Calculated properties

- cubic diamond (C), substitutional W dopant (W(C)), net magnetization 0 μB (q = +2), 1 μB (q = +1): HISS (remark: such values missed their lab check) luminescence band width at 0 K for capture of an electron by the defect with charge +2 0.18 eV
- zinc-blende SiGe (F-43m), Ga on Si's site next to a vacancy of Ge, an ordered alloy, net spin 1 μB at charge 0 and 2 μB at charge -1: DD-r2SCAN (remark: the same atoms are lower as another defect; the spin is unsure; such values missed their lab check) luminescence band width at 0 K for capture of an electron by the defect with charge 0 0.10 eV
- beta-Si3N4, C-for-Si substitution (C(Si)), net magnetization 1 μB (q = -3), 0 μB (q = -4): r²SCAN (remark: one charge is never the lowest (negative U); it has rearranged away from the named sites; the same atoms are lower as another defect; an unsure charge correction; such values missed their lab check) PL FWHM (0 K, hole capture, initial charge -4) 0.57 eV
- c-BN, Mn-for-B substitution (Mn(B)), total spin moment of 1 μB in the +1 charge state and 2 μB in the 0 charge state, with a metastable structure in the 0 charge state: HISS (remark: a lower electronic state was found; such values missed their lab check) luminescence band width at 0 K for capture of an electron by the defect with charge +1 0.54 eV, PL FWHM (0 K, hole capture, initial charge 0) 0.56 eV
- α-quartz SiO2 (P3221, #154), C-for-Si substitution next to a F-for-O substitution (C(Si)–F(O)), total spin moment of 0 μB in the +1 charge state and 1 μB in the 0 charge state, with a metastable structure in the +1 charge state: HISS (remark: it has rearranged away from the named sites; such values missed their lab check) luminescence band width at 0 K for capture of an electron by the defect with charge +1 0.62 eV, PL FWHM (0 K, hole capture, initial charge 0) 1.01 eV
- rutile SnO2 (P42/mnm, #136), Sc-for-Sn substitution (Sc(Sn)), net magnetization 1 μB (q = 0), 0 μB (q = -1): r²SCAN (remark: depends on the cell's size; such values missed their lab check) luminescence band width at 0 K for capture of an electron by the defect with charge 0 0.36 eV
- rutile GeO2, Mo-for-Ge substitution (Mo(Ge)), net magnetization 2 μB (q = 0), 3 μB (q = -1): HSE (remark: such values missed their lab check) PL FWHM (0 K, hole capture, initial charge -1) 0.63 eV
- c-Si, substitutional Au dopant next to a substitutional Ga dopant (Au(Si)–Ga(Si)), net magnetization 1 μB (q = +1), 2 μB (q = 0): HISS (remark: the spin is unsure; such values missed their lab check) luminescence band width at 0 K for capture of an electron by the defect with charge +1 0.10 eV
- α-Al2O3 (R-3c), As on Al's site, net spin 1 μB at charge -3 and 0 μB at charge -4, in a metastable form at charge -4: HISS (remark: one charge is never the lowest (negative U); an unsure charge correction; such values missed their lab check) PL FWHM (0 K, hole capture, initial charge -4) 0.71 eV
- monoclinic ZrO2, Sb-for-Zr substitution (Sb(Zr)), net magnetization 1 μB (q = 0), 0 μB (q = -1): DD-r2SCAN (remark: one charge is never the lowest (negative U); the host also self-traps holes; such values missed their lab check) PL FWHM (0 K, hole capture, initial charge -1) 0.53 eV
- zinc-blende GaP (F-43m), interstitial Ga, net spin 0 μB at charge +3 and 1 μB at charge +2: HSE (remark: such values missed their lab check) luminescence band width at 0 K for capture of an electron by the defect with charge +3 0.16 eV
- hafnium zirconium oxide (HfZrO4) (Pc, #7), O vacancy next to an O vacancy (V(O)–V(O)), first O site with 2 Hf and 1 Zr neighbours (average 2.11 Å), second O site with 2 Hf and 2 Zr neighbours (average 2.19 Å), total moment 1 μB in the -1 charge state and 0 μB in the -2 state, -1 state in a metastable structure: r²SCAN (remark: one charge is never the lowest (negative U); the host also self-traps holes; such values missed their lab check) PL FWHM (0 K, hole capture, initial charge -2) 0.39 eV
- cuprite Cu2O, Mg-for-Cu substitution (Mg(Cu)), total spin moment of 1 μB in the 0 charge state and 0 μB in the -1 charge state, with a metastable structure in the 0 charge state: HISS (remark: such values missed their lab check) luminescence band width at 0 K for capture of an electron by the defect with charge 0 0.18 eV, PL FWHM (0 K, hole capture, initial charge -1) 0.17 eV
- cubic In2O3, Ga-for-In substitution next to an In vacancy (Ga(In)–V(In)), on In bonded to 6 O at 2.19 Å on average and In bonded to 6 O at 2.19 Å on average, magnetization 2 μB per cell at charge +1 and 1 μB per cell at charge 0: DD-r2SCAN (remark: the same atoms are lower as another defect; such values missed their lab check) luminescence band width at 0 K for capture of an electron by the defect with charge +1 0.49 eV
- orthorhombic Si2N2O (Cmc21, #36), Sb-for-Si substitution (Sb(Si)), net magnetization 0 μB (q = +1), 1 μB (q = 0): HSE (remark: such values missed their lab check) luminescence band width at 0 K for capture of an electron by the defect with charge +1 0.51 eV, PL FWHM (0 K, hole capture, initial charge 0) 0.60 eV
- wurtzite ZnO (P63mc), In on Zn's site next to a vacancy of Zn, net spin 1 μB at charge 0 and 0 μB at charge -1: DD-r2SCAN (remark: such values missed their lab check) luminescence band width at 0 K for capture of an electron by the defect with charge 0 0.47 eV